compound & symmetry & functional & remark & heat of formation [eV atom⁻¹] \\
\hline
CH$_{7}$P$_{7}$O$_{4}$ & No. 7 & HSE06+D3(BJ) & doubtful: it includes the strain energy of another functional's geometry & -0.36 \\